First-principles data

At the r2SCAN meta-GGA level, the Mg2VRh5B2 (310) surface (P4/mbm, #127) (outermost layer Mg, subsurface B) shows a work function of 4.3 eV.